First-principles data

formula	system	theory	remark	result
gaseous SeI2	name: selenium diiodide	binary-encounter-Bethe (BEB) theory on Hartree-Fock orbitals with an ωB97M-V threshold	not checked against measurements	peak electron-impact total ionization cross section (TICS) 14.5 Å²; electron energy at the ionization cross section maximum 54 eV
gaseous RhH2F	name: fluorodihydridorhodium	binary-encounter-Bethe (BEB) theory on Hartree-Fock orbitals with an ωB97M-V threshold	not checked against measurements; Hartree-Fock's electronic state may differ from DFT's; a species has a lower, rearranged form	peak electron-impact total ionization cross section (TICS) 7.03 Å²; electron energy at the ionization cross section maximum 92 eV
gaseous InH2(OMe)	name: dihydrido(methoxo)indium	binary-encounter-Bethe (BEB) theory on Hartree-Fock orbitals with an ωB97M-V threshold	not checked against measurements	peak electron-impact total ionization cross section (TICS) 9.63 Å²; electron energy at the ionization cross section maximum 80 eV
gaseous Rh(Me-amd)	name: (N,N'-dimethylacetamidinato)rhodium	binary-encounter-Bethe (BEB) theory on Hartree-Fock orbitals with an ωB97M-V threshold	not checked against measurements; Hartree-Fock's electronic state may differ from DFT's; a ground state's spin is unsure	peak electron-impact total ionization cross section (TICS) 21.1 Å²; electron energy at the ionization cross section maximum 76 eV
gaseous CuCp(NH3)	name: ammine(cyclopentadienyl)copper	binary-encounter-Bethe (BEB) theory on Hartree-Fock orbitals with an ωB97M-V threshold	not checked against measurements; Hartree-Fock's electronic state may differ from DFT's	peak electron-impact total ionization cross section (TICS) 17.7 Å²; electron energy at the ionization cross section maximum 81 eV
gaseous SnCl(OEt)	name: chloro(ethoxo)tin	binary-encounter-Bethe (BEB) theory on Hartree-Fock orbitals with an ωB97M-V threshold	not checked against measurements	peak electron-impact total ionization cross section (TICS) 13.7 Å²; electron energy at the ionization cross section maximum 72 eV
gaseous Al(NCO)3	name: tris(isocyanato)aluminium	binary-encounter-Bethe (BEB) theory on Hartree-Fock orbitals with an ωB97M-V threshold	not checked against measurements	peak electron-impact total ionization cross section (TICS) 13.7 Å²; electron energy at the ionization cross section maximum 94 eV
gaseous CF3CH=CHCF3	name: (E)-1,1,1,4,4,4-hexafluoro-2-butene	binary-encounter-Bethe (BEB) theory on Hartree-Fock orbitals with an ωB97M-V threshold	-	peak electron-impact total ionization cross section (TICS) 11.5 Å²
gaseous CHFClBr	name: bromochlorofluoromethane	binary-encounter-Bethe (BEB) theory on Hartree-Fock orbitals with an ωB97M-V threshold	not checked against measurements	peak electron-impact total ionization cross section (TICS) 9.44 Å²; electron energy at the ionization cross section maximum 77 eV
gaseous SF2Br	name: bromodifluorosulfur	binary-encounter-Bethe (BEB) theory on Hartree-Fock orbitals with an ωB97M-V threshold	not checked against measurements	peak electron-impact total ionization cross section (TICS) 8.05 Å²; electron energy at the ionization cross section maximum 88 eV
gaseous Ru(C6H6)2	name: bis(benzene)ruthenium	binary-encounter-Bethe (BEB) theory on Hartree-Fock orbitals with an ωB97M-V threshold	not checked against measurements; Hartree-Fock's electronic state may differ from DFT's	peak electron-impact total ionization cross section (TICS) 32.4 Å²; electron energy at the ionization cross section maximum 74 eV
gaseous BFCl	name: chlorofluoroboron	binary-encounter-Bethe (BEB) theory on Hartree-Fock orbitals with an ωB97M-V threshold	not checked against measurements	peak electron-impact total ionization cross section (TICS) 5.54 Å²; electron energy at the ionization cross section maximum 82 eV
gaseous SnHEt3	name: triethylhydridotin	binary-encounter-Bethe (BEB) theory on Hartree-Fock orbitals with an ωB97M-V threshold	not checked against measurements	peak electron-impact total ionization cross section (TICS) 21.4 Å²; electron energy at the ionization cross section maximum 70 eV
gaseous SiCpH3	name: (cyclopentadienyl)silane	binary-encounter-Bethe (BEB) theory on Hartree-Fock orbitals with an ωB97M-V threshold	not checked against measurements	peak electron-impact total ionization cross section (TICS) 15.0 Å²; electron energy at the ionization cross section maximum 70 eV
gaseous TaCl4(SMe)	name: tetrachloro(methanethiolato)tantalum	binary-encounter-Bethe (BEB) theory on Hartree-Fock orbitals with an ωB97M-V threshold	not checked against measurements; Hartree-Fock's electronic state may differ from DFT's	peak electron-impact total ionization cross section (TICS) 21.6 Å²; electron energy at the ionization cross section maximum 72 eV
gaseous NbCl5(CO)	name: carbonylpentachloroniobium	binary-encounter-Bethe (BEB) theory on Hartree-Fock orbitals with an ωB97M-V threshold	not checked against measurements; Hartree-Fock's electronic state may differ from DFT's	peak electron-impact total ionization cross section (TICS) 20.5 Å²; electron energy at the ionization cross section maximum 76 eV
gaseous Ir(SiH3)(CO)3	name: tricarbonyl(silyl)iridium	binary-encounter-Bethe (BEB) theory on Hartree-Fock orbitals with an ωB97M-V threshold	not checked against measurements; Hartree-Fock's electronic state may differ from DFT's	peak electron-impact total ionization cross section (TICS) 17.2 Å²; electron energy at the ionization cross section maximum 81 eV
gaseous ZnCl(iPr-amd)	name: chloro(N,N'-diisopropylacetamidinato)zinc	binary-encounter-Bethe (BEB) theory on Hartree-Fock orbitals with an ωB97M-V threshold	not checked against measurements	peak electron-impact total ionization cross section (TICS) 29.0 Å²; electron energy at the ionization cross section maximum 78 eV
gaseous TiCl3(NH2)	name: amidotrichlorotitanium	binary-encounter-Bethe (BEB) theory on Hartree-Fock orbitals with an ωB97M-V threshold	not checked against measurements; Hartree-Fock's electronic state may differ from DFT's	peak electron-impact total ionization cross section (TICS) 14.3 Å²; electron energy at the ionization cross section maximum 74 eV
gaseous SiMe3(NiPr2)	name: (diisopropylamino)trimethylsilane	binary-encounter-Bethe (BEB) theory on Hartree-Fock orbitals with an ωB97M-V threshold	not checked against measurements	peak electron-impact total ionization cross section (TICS) 29.8 Å²; electron energy at the ionization cross section maximum 74 eV
gaseous Al(vinyl)	name: vinylaluminium	binary-encounter-Bethe (BEB) theory on Hartree-Fock orbitals with an ωB97M-V threshold	not checked against measurements	peak electron-impact total ionization cross section (TICS) 8.90 Å²; electron energy at the ionization cross section maximum 57 eV
gaseous YCl2(OiPr)	name: dichloro(isopropoxo)yttrium	binary-encounter-Bethe (BEB) theory on Hartree-Fock orbitals with an ωB97M-V threshold	not checked against measurements; Hartree-Fock's electronic state may differ from DFT's	peak electron-impact total ionization cross section (TICS) 19.3 Å²; electron energy at the ionization cross section maximum 76 eV
gaseous TaMeCl3	name: trichloro(methyl)tantalum	binary-encounter-Bethe (BEB) theory on Hartree-Fock orbitals with an ωB97M-V threshold	not checked against measurements; Hartree-Fock's electronic state may differ from DFT's	peak electron-impact total ionization cross section (TICS) 16.1 Å²; electron energy at the ionization cross section maximum 72 eV
gaseous BEt	name: ethylboron	binary-encounter-Bethe (BEB) theory on Hartree-Fock orbitals with an ωB97M-V threshold	not checked against measurements	peak electron-impact total ionization cross section (TICS) 7.70 Å²; electron energy at the ionization cross section maximum 69 eV
gaseous MoF5(OH)	name: pentafluoro(hydroxo)molybdenum	binary-encounter-Bethe (BEB) theory on Hartree-Fock orbitals with an ωB97M-V threshold	not checked against measurements; Hartree-Fock's electronic state may differ from DFT's	peak electron-impact total ionization cross section (TICS) 9.31 Å²; electron energy at the ionization cross section maximum 124 eV
gaseous Zr(NH2)	name: amidozirconium	binary-encounter-Bethe (BEB) theory on Hartree-Fock orbitals with an ωB97M-V threshold	not checked against measurements; Hartree-Fock's electronic state may differ from DFT's; a ground state's spin is unsure	peak electron-impact total ionization cross section (TICS) 9.00 Å²; electron energy at the ionization cross section maximum 52 eV
gaseous Ir(acac)(C4H6)	name: (acetylacetonato)(butadiene)iridium	binary-encounter-Bethe (BEB) theory on Hartree-Fock orbitals with an ωB97M-V threshold	not checked against measurements; Hartree-Fock's electronic state may differ from DFT's	peak electron-impact total ionization cross section (TICS) 29.9 Å²; electron energy at the ionization cross section maximum 78 eV
gaseous SiClBrI	name: bromochloroiodosilyl radical	binary-encounter-Bethe (BEB) theory on Hartree-Fock orbitals with an ωB97M-V threshold	not checked against measurements	peak electron-impact total ionization cross section (TICS) 14.8 Å²; electron energy at the ionization cross section maximum 60 eV